First-principles data

## polar orthorhombic (Pca21) HfO2 with La on 6.25% of the cation sites and compensating vacancies on 1.56% of the O sites, clamped to the polar phase's (111) plane at +3% biaxial strain, in its own lowest orientation, one quasi-random Hf30La2O63 cell
r²SCAN+rVV10 results
remark: not checked against measurements
calculated band gap (counting any defect levels): 4.05 eV

## the gas-phase protolysis Rh(EtCp)(CO)2 + HCOOH → Rh(HCOO)(CO)2 + EtCpH, EtCpH: 1-ethylcyclopentadiene
r²SCAN-D4//ωB97X-D3(BJ) results
remark: the same calculation in ωB97M-V missed its lab check on transition metals' reaction enthalpies
reaction enthalpy at 298 K: 63.9 kJ/mol

## interstitial H in amorphous In-La-O with an In/La atomic ratio of 5/1, charge -1, with H bonded to In at 1.80 Å, In at 2.22 Å, and 2.74 Å from the nearest O
DFT-r2SCAN results
remark: a learned potential made the glass; this method's wavenumbers just missed their lab check
highest harmonic wavenumber of H: 1497 cm-1
Bader charge of H: -0.44 e

## cassiterite (stannic oxide), carbon-for-oxygen substitution (CO), net spin 0 μB at charge 0 and 1 μB at charge -1
DD-r²SCAN results
remark: one charge is never the lowest (negative U); a lower electronic state was found; such values missed their lab check
vertical emission energy if radiative (electron capture at charge 0): 0.54 eV
vertical photoionization energy (electron release from charge -1): 2.26 eV
vertical emission energy if radiative (hole capture at charge -1): 1.73 eV
vertical photoionization energy (hole release from charge 0): 3.45 eV

## clean RuO₂(110) surface, ordered monolayer of the phosphonic acid C8H19O3P (R-PO(OH)2 → RPO3H* + H*, R = octyl, H* on a surface anion), 5.1 molecules per nm², 2 per cell
rev-vdW-DF2 results
remark: this kind of calculation missed its lab check; r2SCAN+rVV10's magnetism here may be an artefact; such changes were mostly too negative; not every molecule is bonded to the surface; protons moved, so the layer isn't quite the equation's product; without spin, though the layer may be magnetic
change in work function on coating: -0.71 eV

## BH₃ on Ru(0001) with 6.9 preadsorbed Cl atoms per nm², 1.02 nm² cell
rev-vdW-DF2 results
shortest bond from adsorbate B to surface Ru: 2.22 Å
shortest bond from adsorbate H to surface Ru: 1.74 Å
longest B-H bond length within the adsorbate: 1.37 Å

## amorphous In-Ga-Zn oxide (In:Ga:Zn = 1:3:6), nearest metal to an H on metal at an O vacancy holding one H (charge -1; with two electrons trapped on metals)
HSE06 ΔSCF on r²SCAN geometries results
remark: not checked against measurements; a learned potential made the glass; without the cell's charged background, about 0.2 eV higher per unit of positive charge; some sites may ionize in a larger cell; some sites include a lasting rearrangement of the glass; most sites are probably less stable than at charge +1
core-level Zn 2p binding-energy shift (relative to its element's mean in the defect-free film, mean over 16 sites where that is Zn): 0.07 eV
core-level Zn 2p binding-energy shift (relative to its element's mean in the defect-free film, lowest of 16 sites where that is Zn): -0.36 eV
core-level Zn 2p binding-energy shift (relative to its element's mean in the defect-free film, highest of 16 sites where that is Zn): 0.45 eV

## product complex of the vapor-phase ligand redistribution HfF₄ + SiCl(CH₃)₃ → HfClF₃ + SiF(CH₃)₃, singlet
PBE0-D3(BJ)//ωB97X-D3(BJ) results
remark: not checked against measurements
enthalpy at 298 K relative to the separated reactants: -72.5 kJ/mol

## Cr at the coincidence interface of Ru(0001) with N-terminated TiN(111), substituting on the most open Ru site, one solute atom per 1.01 nm², matched at 16:13 surface cells, rotated by 13.9°, TiN strained by 0.3% and 0.3%
DFT-r2SCAN results
remark: not checked against measurements; an idealized interface, with no sites tried inside the TiN
segregation energy from a substitutional site in bulk Ru (negative if bound): -0.12 eV

## Co (P63/mmc), free-standing 0.79 nm thick (0001) film, 4 atomic layers, with 9.6 F atoms/nm² adsorbed in an ordered layer on the top face
RPBE on rescaled PBEsol geometries results
remark: a lower magnetic state may have been missed
density of states at the Fermi level (per atom of the conductor): 0.767 states/(eV atom)

## monoclinic zirconium oxide, arsenic-for-oxygen substitution (AsO), on the O site with 3 Zr neighbours at a mean 2.09 Å, net spin 1 μB at charge 0 and 0 μB at charge -1
HSE06 + one-dimensional multiphonon theory results
remark: it has rearranged away from the named sites; one charge is never the lowest (negative U); such values missed their lab check badly, and real capture can be far faster
direct multiphonon capture cross-section at 300 K (electron capture at charge 0): 1.1e-17 cm²
direct multiphonon capture cross-section at 150 K (electron capture at charge 0): 4.5e-18 cm²
direct multiphonon capture cross-section at 450 K (electron capture at charge 0): 3e-17 cm²
direct multiphonon capture coefficient at 300 K (electron capture at charge 0): 7.5e-11 cm³/s
activation energy of the capture cross-section near 300 K (electron capture at charge 0): 0.05 eV

## aluminum arsenide (F4̄3m), in compression along [100], other stresses relaxed
DFT-r2SCAN results
true compressive stress (at 12% compressive strain): 6.96 GPa
true compressive stress (at 14% compressive strain): 7.64 GPa
true compressive stress (at 16% compressive strain): 8.25 GPa
true compressive stress (at 18% compressive strain): 8.81 GPa
true compressive stress (at 20% compressive strain): 9.33 GPa
true compressive stress (at 22% compressive strain): 9.70 GPa

## a-InGaZnO (In:Ga:Zn = 1:4:1), O atom (bonded to 1 In and 2 Ga at 1.78 to 2.17 Å), defect-free, quenched sample 7
r²SCAN with semicore states results
remark: such values missed their lab check; a learned potential made the glass
quadrupole coupling C_Q of ¹⁷O: 4.92 MHz

## molybdenum substituted for nickel at the (101) twin boundary in MnP-structured NiSi, 1.98 solute atoms per nm²
LDA + Landauer transport results
remark: the same calculation in r2SCAN missed its lab check on pure metals' clean boundaries; a lower structure may exist; the solute changed the boundary's structure; what a magnetic solute adds depends strongly on the functional; the functionals differ on the solute's moment; may not be converged; its magnetic state is unsure
specific resistance of one spin channel alone (spin up): 4.16 fΩ m²
specific resistance of one spin channel alone (spin down): 4.16 fΩ m²

## Ga+P co-substituted Hf₀.₅Zr₀.₅O₂ with the tetragonal P42/nmc structure (cation-site fractions: 3.12% Ga, 3.12% P), stress-free, one quasi-random Hf15Zr15GaPO64 cell
r²SCAN+rVV10 results
remark: not checked against measurements; the tetragonal cell is distorted, and is tetragonal only on average
Hill bulk modulus: 100 GPa
Hill shear modulus: 34 GPa

## corundum (aluminium oxide), Mnᵢ migration, path: the lowest for long-range travel within one plane, charge +1
DFT-PBEsol results
remark: a change of spin could lower the barrier; not checked against measurements
migration barrier: 2.87 eV

## oxygen vacancy (V_O) in the vicinity of the SiO₂/Si(110) interface, 4.3 Å into the amorphous SiO2 from interface 1, at a site bonded to 2 Si
DFT-HSE06 results
remark: one site in one model; one charge is only metastable; this method missed its lab check
transition level above valence band of Si (+2/+1): -0.28 eV
transition level below conduction band of Si (+2/+1): 1.40 eV
transition level above valence band of amorphous SiO2 (+2/+1): 3.26 eV
transition level below conduction band of amorphous SiO2 (+2/+1): 4.21 eV
transition level above valence band of Si (+2/0): -1.32 eV
transition level below conduction band of Si (+2/0): 2.45 eV

## solid Sc(C5HMe4)3 (C5HMe4 has SMILES Cc1c(C)c(C)[cH-]c1C), molecular crystal, space group R-3, 2 formula units per primitive cell, hypothetical packing copied from the Lu analogue
rev-vdW-DF2 results
mean Sc-C bond length: 2.634 Å
shortest intermolecular C-H contact: 2.66 Å
shortest intermolecular H-H contact: 2.13 Å
shortest intermolecular C-C contact: 3.48 Å

## quartz-type germanium oxide, phosphorus-for-germanium substitution complexed with an yttrium-for-germanium substitution (PGe–YGe), charge 0, atom: P with 4 O at 1.49 to 1.57 Å, part of the defect
r²SCAN ΔSCF results
remark: such values missed their lab check, which had only other elements
core-level P 2p binding-energy shift (relative to P on Ge's site at charge +1): -1.14 eV
initial-state part of the P 2p shift (relative to P on Ge's site at charge +1): -1.19 eV
final-state (screening) part of the P 2p shift (relative to P on Ge's site at charge +1): 0.05 eV

## intermediate in the aqueous oxidation of the Ge-Si bond of GeH(SiH3)2-SiH3 (a cluster model of SiGe) by H2O2 with HF, 3 further explicit waters, etchant at 1 mol/L, its parts already together, multistep oxidation; at this point: with the bond whole
B3LYP-D4/C-PCM results
Ge-Si distance (bond to the leaving group): 2.400 Å

## tantalum metal (P4₂/mnm), Feᵢ migration
optB86b-vdW on r²SCAN geometries results
remark: the same calculation in r2SCAN missed its lab check
energy of the highest saddle above the substitutional guest: 2.69 eV

## In on P's site near the interface of pseudomorphic In0.5Ga0.5As on InP(001), 5.2 Å into the InP from interface 1, at a site bonded to 4 In, Fermi level at the VBM of In0.5Ga0.5As, against tetragonal In and black P
HISS results
remark: one site in one model; not converged with the cell's size; a hybrid's energy for a metal is a doubtful reference; not checked against measurements
formation energy (charge +2): 3.03 eV

## ClF₃ on the (101) face of fluorinated anatase TiO₂ with 5.2 terminal F and 5.2 bridging F per nm², coverage 0.86 per nm², intact
r²SCAN+rVV10 results
shortest nonbonded distance from adsorbate Cl to surface F: 2.73 Å
largest change in Cl-F bond length on adsorption: 0.030 Å

## amorphous Ga-Zn mixed oxide with a molar Ga-to-Zn ratio of 1:2, O atom (bonded to 1 Ga and 2 Zn; 2.71 Å from the defect) at an O vacancy with one H 2.1 Å away (charge +1; as H on metal; the missing O was bonded to 3 Ga; the metals nearest to the vacant site are Ga at 1.9 Å, Ga at 2.2 Å, Ga at 2.4 Å, Zn at 2.6 Å and Zn at 2.7 Å)
DFT-r2SCAN results
remark: such values missed their lab check; a learned potential made the glass
quadrupole coupling C_Q of ¹⁷O: -4.61 MHz
field-gradient asymmetry η: 0.78

## free-standing HfO₂ slab (parent phase: tetragonal P42/nmc, orientation: (100), cation layers: 8), indexed on a 3.6 × 3.6 × 5.2 Å cell, with 1 × (O replaced by 2 F) on each face per 37 Å² cell
r²SCAN+rVV10 results
remark: not checked against measurements; it may have no barrier to the lower form; only metastable
change from the bulk in the spacing between cation layers 1 and 2 (counted from the surface, mean of both faces): -17.3 %
change from the bulk in the spacing between cation layers 2 and 3 (counted from the surface, mean of both faces): 12.1 %
change from the bulk in the spacing between cation layers 3 and 4 (counted from the surface, mean of both faces): -6.5 %
change from the bulk in the spacing between cation layers 4 and 5 (counted from the surface, mean of both faces): 5.9 %

## zinc-blende GaP (F-43m), Pd on Ga's site, net spin 3 μB at charge 0 and 2 μB at charge -1
DD-r²SCAN + one-dimensional multiphonon theory with HSE06 coupling results
remark: the spin is unsure; from an extrapolated curve; other routes probably dominate; such values missed their lab check badly, and real capture can be far faster
direct multiphonon capture cross-section at 300 K (hole capture at charge -1): 2.4e-20 cm²

## ZrS₂-supported SnSSe layer (S-Sn-Se bottom to top) in AbC CbA registry, sites lettered from the bottom, anions in capitals, strained to a common lattice
HSE06-D3(BJ) on r²SCAN+rVV10 geometries results
remark: not checked against measurements
electrostatic potential step (vacuum above minus below): 377.4 mV

## HfZrO4 (Pc), F on O's site next to La on Zr's site, polar orthorhombic phase, Hf and Zr in alternate (001) planes, charge -1, spin 1/2, on the O site with 1 Hf and 2 Zr at a mean 2.11 Å, about C1 symmetry, nucleus: O with 2 Zr at 2.01 to 2.21 Å and 1 Hf at 2.08 Å, 2.21 Å from the atom with the most spin
DFT-HSE06 results
remark: this charge is never the stable one
isotropic ¹⁷O hyperfine coupling a: -4.01 MHz
axial ¹⁷O hyperfine coupling b (A∥ = a + 2b): -3.45 MHz
quadrupole coupling eQVzz/h of ¹⁷O: 1.91 MHz
field-gradient asymmetry η: 0.38
net spin on the atom (in its Voronoi cell): 0.053 electrons
net p spin on the atom (in its PAW sphere): 0.010 electrons

## antiferrodistortive strontium titanium oxide, mercury-for-titanium substitution (HgTi), charge -1, spin 1/2, about C1 symmetry, nucleus: O with 1 Ti at 1.76 Å, 1 Hg at 2.26 Å and 3 Sr at 2.48 to 2.88 Å, 2.26 Å from the atom with the most spin
DFT-HSE06 results
remark: this charge is never the stable one; some of the distortion may be the host's own
net p spin on the atom (in its PAW sphere): -0.004 electrons

## 4H-silicon carbide (P6₃mc), nitrogen-for-carbon substitution complexed with a nitrogen-for-carbon substitution (NC–NC), in its lowest form at each charge
DFT-r2SCAN results
remark: not checked against measurements
relaxation volume (charge 0): -0.7 Å³
slope of the formation energy with tensile biaxial strain in the (001) plane (charge 0): -60 meV/%
slope of the formation energy with tensile strain under uniaxial stress along [100] (charge 0, minimum over orientations): -61 meV/%
slope of the formation energy with tensile strain under uniaxial stress along [100] (charge 0, maximum over orientations): 50 meV/%

## unpassivated germanium (100) in the p(2×2) tilted-dimer structure, O atom (bonded to C, and to Ge of the surface) of intact adsorbed CF3COOH, coverage 0.78 per nm²
r²SCAN ΔSCF on r²SCAN+rVV10 geometries results
core-level O 1s binding energy (from the vacuum level of the adsorbate-free surface, calibrated to one measured line): 535.69 eV

## diffusion of the pair of substitutional Mn and a vacancy on Al sites along the Σ5 (310)[001] symmetric tilt grain boundary in CsCl-type IrAl
DFT-r2SCAN results
remark: not checked against measurements
migration barrier (along [001]): 1.31 eV